clean (111) surface of platinum, surface Pt atom (bonded to 9 Pt, and to C of the adsorbate; 0.2 Å above the adsorbate-free surface's top heavy atom; one of 2 alike) beside reacted AlEt3 (split into C2H5Al (on Pt) and 2 × C2H5 (on Pt)), coverage 0.94 per nm² by r2SCAN on r2SCAN+rVV10 geometries (remark: other products may be lower) → atoms-in-molecules (AIM) charge on Pt in the ground state 0.06 e, final-state Bader charge of Pt, including the core-hole charge 0.09 e
monolayer AgGaP2S6 with a CuInP2S6-type structure, relaxed from a polar start by HSE06 on r2SCAN+rVV10 geometries (remark: not checked against measurements; it has no polar well) → electrostatic potential difference (top vacuum minus bottom vacuum) 0.000 V
the reaction HI* → H* + I* on Ir(111) precovered with 2.9 CH2CHCH2 per nm², 1.03 nm² cell by r2SCAN+rVV10//rev-vdW-DF2 (remark: the same calculation in rev-vdW-DF2 missed its lab check on clean surfaces' barriers; no saddle, as the path falls straight to the products) → E_max(proposed path) − E(separately adsorbed products) 1.99 eV
amorphous indium gallium zinc oxide with an atomic ratio of In:Ga:Zn = 5:1:6, O atom (bonded to 3 In and 1 Zn; to 3 In without the defect; 2.76 Å from the defect) at an O vacancy holding one H (charge -1; as H on metal; the missing O was bonded to 4 In; nearest metals In at 1.5 Å, In at 2.1 Å, In at 2.2 Å, In at 2.5 Å and Zn at 3.7 Å) by HSE06 on r2SCAN geometries (remark: such values missed their lab check; a learned potential made the glass; it may ionize in a larger cell; metals trap two of the electrons, and in HSE06 such forms are almost never as stable as charge +1) → electric quadrupole coupling constant C_Q of the O-17 nucleus 2.72 MHz
dissociation of Mo(NH3)(PF3)2* into Mo(PF3)2* and NH3* on Mo/N-terminated β-Mo2N(001) by harmonic transition-state theory on rev-vdW-DF2 (remark: this method missed its lab check on barriers; the program warned about an electronic state) → log10 of the reverse rate constant in s⁻¹ at 300 °C, per site at unit coverages 5.3
Ge(111):H with one H per top Ge, etch step (*Ge)SiBr3 + Br(g) → *Ge• + SiBr4(g) (Br• breaking the last Si-Ge back bond, from the Si side), 1.25 nm² cell by r2SCAN+rVV10 (remark: this method missed its lab check on barriers; a barrierless path may exist; its electronic state is in doubt; semilocal DFT tends to lower or remove radicals' barriers) → transition-state energy relative to the adsorbed products 1.10 eV, maximum energy climb along the path through desorption, from any state to a later one 0.32 eV
interstitial oxygen near the interface between amorphous Al2O3 and bixbyite In2O3(001), 7.5 Å into the bixbyite In2O3 from interface 1, bonded to 1 In + 2 O at charge +2, bonded to 4 In at charge -2 by HISS (remark: one site in one model; shallow levels aren't counted; the defect moves or rebonds away from this site; its depth differs with its charge) → energetically favoured defect charge with the Fermi level at the VB edge of bixbyite-type In2O3 2 e, ground-state defect charge q for ε_F at the conduction-band minimum of In2O3 (bixbyite) -2 e
gaseous PtF5, name: platinum pentafluoride by binary-encounter-Bethe (BEB) theory on G0W0 levels//ωB97X-D3(BJ) (remark: not checked against measurements) → Maxwell-averaged electron ionisation rate coefficient ⟨σv⟩ at T_e = 2 eV 3.2e-17 m³/s, Maxwell-averaged electron ionisation rate coefficient ⟨σv⟩ at T_e = 3 eV 5.3e-16 m³/s, Maxwell-averaged electron ionisation rate coefficient ⟨σv⟩ at T_e = 5 eV 5.9e-15 m³/s, Maxwell-averaged electron ionisation rate coefficient ⟨σv⟩ at T_e = 10 eV 4.6e-14 m³/s
a Si dangling bond (backed by three C) with added OH near the interface of Al2O3 on 4H-SiC(0001), 0.9 Å into the 4H-SiC from interface 1, the Si face, (0001), of 4H-SiC against Al2O3 by r2SCAN meta-GGA (remark: one site in one model; its depth differs with its charge; this method missed its lab check) → length of the O-H bond, charge 0 0.971 Å, oxygen–hydrogen harmonic stretching wavenumber, charge state 0 3673 1/cm, anharmonic O–H stretch-mode frequency at charge state 0 3489 1/cm, harmonic O–²H stretching frequency, charge state 0 2674 1/cm, anharmonic ν(O-D), q = 0 2576 1/cm
V_O–H complex near the interface of Al2O3 with As-terminated In0.5Ga0.5As(001), 1.8 Å into the amorphous Al2O3 from interface 1, the upper As-terminated (001) face of In0.5Ga0.5As against Al2O3 by HSE06 hybrid DFT (remark: one site in one model; not checked against measurements) → E_b,H (positive if bound) w.r.t. interstitial H 5.0 Å into amorphous Al2O3 at E_F = E_V(In0.5Ga0.5As) 1.29 eV, E_bind(H) referenced to H interstitial 5.0 Å deep in a-Al2O3, E_F = (E_V + E_C)/2 of In0.5Ga0.5As, positive for binding 0.77 eV, binding energy of H referenced to interstitial H (5.0 Å into the amorphous Al2O3), Fermi energy at the CBM of In0.5Ga0.5As, positive = bound 0.25 eV
α-cristobalite SiO2 cut along the (101) plane and hydroxylated to 4.9 Q³ Si–OH groups per nm², etch step (*NH)SiF2(CH3) + HF(g) + NH3(g) → *NH2 + NH3(g) + SiF3(CH3)(g) (HF breaking the last Si-N back bond, with NH3 as the proton's relay), 1.63 nm² cell by HSE06-D3(BJ)//r2SCAN+rVV10 with a CCSD(T) cluster correction (remark: r2SCAN+rVV10 missed its lab check on barriers; a better way to the gas may need less; a lower path may exist; a proton is already shared or passed in the adsorbed state) → overall activation barrier including desorption (largest uphill energy difference from any state to a later one) 1.07 eV
Hf0.5Zr0.5O2:Al,H (P21/c monoclinic) with 3.12% cation-site Al and 1.56% anion-site H, stress-free, one quasi-random Zr16Hf15AlO63H cell by HSE06 on r2SCAN+rVV10 geometries (remark: not checked against measurements) → calculated band-gap energy (counting any defect levels) 5.27 eV
NbAs (I41md), free-standing 1.13 nm thick (112) film, 10 atomic layers, unlike faces with the top one Nb-terminated, with 3.2 F atoms/nm² adsorbed in an ordered layer on the top face, 300 K, current along [11-1] by r2SCAN meta-GGA (remark: not checked against measurements; magnetic here, unlike the bulk, perhaps spuriously; functionals differ widely on its moments; very sensitive to the Fermi level) → ballistic conductance per unit width for a Fermi level shift of -0.2 eV 1.69 G₀/nm, ballistic conductance per unit width for a Fermi level shift of -0.1 eV 0.776 G₀/nm, ballistic conductance per unit width for a Fermi level shift of +0.1 eV 1.51 G₀/nm, ballistic conductance per unit width for a Fermi level shift of +0.2 eV 2.58 G₀/nm
interstitial B near the interface of HfO2/SiO2 on Si(001) (model 2), 0.0 Å into the amorphous SiO2 from interface 3, the second interface of SiO2 with HfO2, bonded to 2 O at charge +3, bonded to 2 Hf + 1 O at charge -1 by HISS (remark: one site in one model; one charge is only metastable; includes a wider rearrangement of the stack; the defect moves or rebonds away from this site; not converged with the cell's size; its depth differs with its charge; the same calculation in HSE06 missed its lab check) → thermodynamic transition level ε(+3/+1) relative to the Si valence band maximum -0.70 eV, thermodynamic transition level ε(+2/+1) relative to the Si valence band maximum -1.47 eV, thermodynamic transition level ε(+1/0) relative to the Si valence band maximum 3.54 eV, thermodynamic transition level ε(+1/-1) relative to the Si valence band maximum 2.70 eV
cleavage of the Si–Cl bond in Si(SiH3)3–Cl (a cluster model of halogen-etched silicon) by HF in aqueous solution, 3 further explicit waters, etchant at 1 mol/L, associative path by ωB97M-V/SMD//B3LYP-D4 (remark: this method missed its lab check; no saddle was found, so a constrained structure stands in for it) → G(TS2) − G(separated reactants) for the Si–Cl bond-breaking step at 25 °C 10.5 kJ/mol
free-standing wz-AlN(0001) (bulk space group P6_3mc, thickness of 6 cation layers), 2×2 cell, with 1 × (F⁻ added on the positive face and H⁺ added on the negative face) per 33 Å² cell, faces named by its polarization as cut by HSE06 on r2SCAN+rVV10 geometries (remark: not checked against measurements; the film left that phase as it relaxed, and what it became depends on the search; sensitive to the arrangement of H) → E_vac(P+ face) − E_vac(P− face) 3.92 eV
diffusion of the pair of substitutional S and a vacancy on Al sites along the coincidence interface of Al3Sc(111) with two sheets of graphene, matched at 3:16 surface cells, rotated by 30°, graphene strained by 1.8% and 1.8% by r2SCAN+rVV10 (remark: the same calculation in r2SCAN missed its lab check; an idealized interface) → E_m along [10-1] 1.56 eV, E_m along [-12-1] 1.56 eV, minimum migration barrier over directions, relative to the bulk value 0.15 eV, migration barrier in the easiest direction minus the bulk's, plus the segregation energy -2.05 eV
bare MgO(100), surface O atom (bonded to H and 5 Mg; donating 2 H bonds to O; level with the adsorbate-free surface's top heavy atom) beside reacted hexafluoroacetylacetone (enol) (split into C5HF6O2 (on Mg) and H (on O)), coverage 0.71 per nm² by r2SCAN ΔSCF on r2SCAN+rVV10 geometries (remark: its lab check passed, but had no case like this; other products may be lower) → O 1s BE (vs. E_vac of the adsorbate-free surface, one-point calibration to experiment) 536.40 eV, O 1s binding energy shift relative to the substrate peak 2.53 eV, initial-state contribution to the substrate-referenced oxygen 1s binding-energy shift 2.00 eV, final-state relaxation term in BE(O 1s) − BE(substrate O 1s) 0.53 eV
(111) face of bare nickel, ordered monolayer of the phosphonic acid C11H25O3P (R-PO(OH)2 → RPO3H* + ½ H2, R = undecyl), 4.81 molecules per nm², 1 per cell by r2SCAN+rVV10 on rev-vdW-DF2 geometries (remark: not checked against measurements; uncertain by about 0.2 μB) → change in the ferromagnetic slab's spin magnetic moment on monolayer formation 0.1 μB per molecule
amorphous ternary oxide containing indium and gallium in a mole ratio of 1 to 2, O atom (bonded to 2 In and 2 Ga; 3.98 Å from the defect) at interstitial H (charge -1; as H on metal; nearest metals Ga at 1.5 Å, Ga at 2.8 Å, Ga at 3.0 Å, Ga at 3.3 Å and In at 3.4 Å) by r2SCAN meta-GGA (remark: such values missed their lab check; a learned potential made the glass; usually not the lowest form at this charge; the sign means little, as η is near 1) → electric quadrupole coupling constant C_Q of the O-17 nucleus -3.88 MHz, asymmetry η_Q of the quadrupole coupling tensor 0.91
α-Al2O3 (0001) (hydroxylated, bridging OH: 15.3 nm⁻²), C atom (in C4H10AlO3; bonded to 2 H, O and C) of the adsorbed product of the step O-AlEt2* + O3 → O-AlEt(CH2CH2-OOOH)* (earlier: AlEt3 monomer binds at O-H and loses Et as C2H6), coverage 0.73 per nm² by r2SCAN ΔSCF on r2SCAN+rVV10 geometries (remark: not checked against measurements; the product may have lower forms) → C 1s CLS (zero at C attached to 3 H and C in gas-phase AlEt3) 0.04 eV, initial-state C 1s CLS vs. C bonded to 3 H and C in gas-phase AlEt3 1.08 eV, final-state component of the C 1s core-level shift (CLS) vs. C bonded to 3 H and C in gas-phase triethylaluminum -1.04 eV
reaction RhCl(PF3)2* + Al* → Rh(PF3)2* + AlCl* on Rh(111) precovered with 11.4 Al per nm², 1.57 nm² cell by RPBE//rev-vdW-DF2 (remark: the surface itself rearranges; the layer rearranges into a lower form than its reference; an adsorbed state may be short-lived; it may split as it lands; the layer has a lower arrangement that the search missed; the layer rearranges into a higher form than its reference, and a lower one may exist; the search may have missed a lower arrangement of the layer; no saddle, as the path falls straight to the products) → maximum energy along the proposed reaction path, relative to the separately adsorbed reactants 0.13 eV
Ge vacancy near the interface of pseudomorphic Si on Si0.75Ge0.25(001), 2.1 Å into the Si0.75Ge0.25 from interface 1, at a site bonded to 4 Si by HISS (remark: one site in one model; a nearby site is lower; a lower state of another sort isn't counted; the same calculation in HSE06 missed its lab check) → Hubbard U of the defect level, U_eff, with q = +1 as the middle charge state 0.39 eV, Hubbard U of the defect level, U_eff, with q = 0 as the middle charge state 0.29 eV, Hubbard U of the defect level, U_eff, with q = -1 as the middle charge state 0.37 eV
4H-SiC, pair made of Si-site Ti and C-site F, 4H polytype, charge 0, spin 1/2, on the hexagonal site of Si and the quasi-cubic site of C, about Cs symmetry, nucleus: Si with 4 C at 1.88 to 1.90 Å, 5.21 Å from the atom with the most spin, mean of 2 alike by DD-PBE0 on HSE06 geometries (remark: the isotropic part lacks core polarization) → isotropic hyperfine constant a(²⁹Si) -19.0 MHz, b(²⁹Si) (A∥ = a + 2b) -1.43 MHz
interstitial metal atom, Ti, in a-SiN:H with hydrogen concentration of 20 at.%, charge +4, mean over cells' lowest sites by r2SCAN meta-GGA (remark: this method missed its lab check; the glass is a bond-switching model) → distance from Ti to its nearest neighbor 1.86 Å
orthorhombic (Pca2_1) Hf0.5Zr0.5O2(001) ferroelectric capacitor with O-terminated RuO2(100) electrodes at zero bias, 8 cation planes thick, ordered alloy, rutile RuO2 strained to fit the film, abrupt single-domain model, polarization counted from cubic fluorite, with 1/2 N added for each outermost cation at its top interface, polarized away from the top interface, at the interface that the polarization points away from by r2SCAN+rVV10 (remark: not checked against measurements; the film reconstructed here) → surface density of contacts between the film's O and the electrode's Ru 5.0 per nm², smallest interatomic separation between film-side O and electrode-side Ru 1.93 Å, mean contact distance between the film's oxygen and the electrode's ruthenium atoms 1.99 Å, surface density of contacts between the film's Zr and the electrode's O 3.8 per nm², smallest interatomic separation between film-side Zr and electrode-side O 2.16 Å, mean contact distance between the film's zirconium and the electrode's oxygen atoms 2.17 Å
monoclinic HfO2, pair made of Hf-site Si and Hf-site Si, charge +1, spin 1/2, about C1 symmetry, nucleus: Hf with 7 O at 2.01 to 2.27 Å, 2.27 Å from the atom with the most spin by PBEsol on HSE06 geometries (remark: the isotropic part lacks core polarization) → isotropic component of the ¹⁷⁷Hf hyperfine tensor -14.9 MHz, dipolar ¹⁷⁷Hf hyperfine coupling constant T (A∥ = a_iso + 2T) -0.74 MHz
Mg-substituted polar orthorhombic ZrO2 with Mg on 6.25% of cation sites and 3.12% of the O sites vacant to compensate it, (001) film at 0% biaxial strain, one quasi-random Zr30Mg2O62 cell, lowest unconstrained path found for polarization reversal in 32 formula units by r2SCAN+rVV10 (remark: the polar phase is strongly distorted) → volume per cation at the transition state 33.78 Å3, calculated band-gap energy (at the transition state) 4.37 eV
polar orthorhombic (Pca21) ZrO2, (011) film at +1% biaxial strain, uniform polarization reversal with oxygen crossing the cation planes, through Pbcm by GGA-PBEsol (remark: not checked against measurements) → ferroelectric switching energy barrier 137.2 meV per formula unit, c-axis spontaneous polarization, half the polarization change on switching 67.6 μC cm⁻²
bare (110)-oriented InP surface, recoil ejection of P from the surface, kick 25° from the outward normal at a random open azimuth to the P atom, which has 3 P-In bonds to the surface and lies 0.01 Å below the highest atom, 1.47 nm² cell at 0 K, one trajectory after a recoil of 7.278 eV by r2SCAN molecular dynamics → P rise (t = 9.49 fs) 0.57 Å, P rise (t = 18.42 fs) 1.05 Å, P rise (t = 28.58 fs) 1.53 Å, P rise (t = 42.19 fs) 2.05 Å, P rise (t = 57.36 fs) 2.52 Å, P rise (t = 79.19 fs) 3.03 Å
wurtzite GaN, pair made of the F interstitial and Ga-site Mn, charge +1, spin 1, about Cs symmetry, nucleus: N with 1 Mn at 1.91 Å and 3 Ga at 1.94 to 2.06 Å, 1.91 Å from the atom with the most spin by DD-PBE0 on HSE06 geometries (remark: may be spin-contaminated) → isotropic hyperfine parameter A_iso of ¹⁴N -3.07 MHz, dipolar hyperfine coupling T of ¹⁴N (A∥ = A_iso + 2T) -4.16 MHz, ¹⁴N quadrupole coupling constant e²qQ/h 2.28 MHz, spin-up minus spin-down electron count in the atom's Voronoi cell -0.159 electrons
glassy CaMgSi2O6, one N2 molecule, at one cell's lowest site, centred 2.09 Å from the nearest atom of the undisturbed glass, closest contact N to O 2.60 Å, at rest by r2SCAN+rVV10 (remark: a learned potential made the glass; bonds of the glass change) → rigid-host harmonic ω_max of the guest 2460 1/cm, 2nd largest harmonic wavenumber of the guest species with the host immobilized 260 1/cm, 3rd highest guest harmonic frequency in the frozen-host approximation 240 1/cm, 4th highest harmonic eigenfrequency of the guest with the glass immobilised 200 1/cm, 5th highest harmonic eigenfrequency of the guest with the glass immobilised 140 1/cm, 6th highest harmonic eigenfrequency of the guest with the glass immobilised 90 1/cm